Calculated properties

Calculations on orthorhombic AgCu3 in No. 74 with r2SCAN meta-GGA yield a nearest neighbours (Cu–Cu) of 2.49 Å and a nearest neighbours (Cu–Ag) of 2.64 Å.
Calculations on orthorhombic Al4PtNiSr2 in No. 38 with r2SCAN meta-GGA yield a nearest neighbours (Ni–Al) of 2.44 Å, a nearest neighbours (Pt–Al) of 2.56 Å, a nearest neighbours (Sr–Ni) of 3.04 Å and a nearest neighbours (Sr–Pt) of 3.08 Å.
With r²SCAN+rVV10, we obtain for monoclinic La4AsP2Se in No. 10 a nearest neighbours (La–P) of 2.99 Å, a nearest neighbours (La–As) of 3.07 Å and a nearest neighbours (La–Se) of 3.09 Å.
Calculations on HoAG (Al5Ho3O12) with r2SCAN meta-GGA yield a nearest neighbours (Al–O) of 1.76 Å and a nearest neighbours (Ho–O) of 2.30 Å.
With r2SCAN meta-GGA, we obtain for rhombohedral Ga3CuRh4 in No. 166 a nearest neighbours (Rh–Ga) of 2.53 Å and a nearest neighbours (Rh–Cu) of 2.60 Å.
With r2SCAN meta-GGA, we obtain for In2SiF6 in P-3m1 a nearest neighbours (Si–F) of 1.70 Å and a nearest neighbours (In–F) of 2.90 Å.
With r2SCAN meta-GGA, we obtain for monoclinic V4Nb2Ge3C3 in No. 15 a nearest neighbours (V–C) of 2.04 Å, a nearest neighbours (Nb–C) of 2.16 Å and a nearest neighbours (V–Ge) of 2.63 Å.
Calculations on tetragonal Zr2ScSi2 in No. 127 with r2SCAN meta-GGA yield a nearest neighbours (Si–Si) of 2.47 Å, a nearest neighbours (Zr–Si) of 2.79 Å and a nearest neighbours (Sc–Si) of 2.81 Å.
Calculations on orthorhombic AgSbSiO5 in No. 52 with r2SCAN meta-GGA yield a nearest neighbours (Si–O) of 1.61 Å, a nearest neighbours (Sb–O) of 1.93 Å and a nearest neighbours (Ag–O) of 2.46 Å.
With r2SCAN meta-GGA, we obtain for orthorhombic Rh6TaTi5 in No. 71 a nearest neighbours (Ti–Rh) of 2.57 Å and a nearest neighbours (Ti–Ta) of 2.74 Å.
With r2SCAN meta-GGA, we obtain for hexagonal Al3TiZr2 in No. 194 a nearest neighbours (Al–Al) of 2.63 Å, a nearest neighbours (Ti–Al) of 2.71 Å and a nearest neighbours (Zr–Al) of 3.05 Å.
With r2SCAN meta-GGA, we obtain for LaNi2B in P6222 a nearest neighbours (Ni–B) of 2.07 Å and a nearest neighbours (La–Ni) of 2.81 Å.
With r2SCAN meta-GGA, we obtain for orthorhombic Pt2Sr3Si2 in No. 71 a nearest neighbours (Pt–Si) of 2.37 Å, a nearest neighbours (Sr–Si) of 3.22 Å and a nearest neighbours (Sr–Pt) of 3.33 Å.
Calculations on tetragonal GaAu2Pd6 in No. 136 with r2SCAN meta-GGA yield a nearest neighbours (Pd–Ga) of 2.59 Å and a nearest neighbours (Pd–Au) of 2.70 Å.
Calculations on Hf2Pt9Bi in P4/mmm with r2SCAN meta-GGA yield a nearest neighbours (Hf–Pt) of 2.79 Å, a nearest neighbours (Pt–Pt) of 2.80 Å and a nearest neighbours (Pt–Bi) of 2.86 Å.
Calculations on tetragonal Ir3WTi4 in No. 139 with r2SCAN meta-GGA yield a nearest neighbours (Ti–Ir) of 2.68 Å and a nearest neighbours (Ti–W) of 2.69 Å.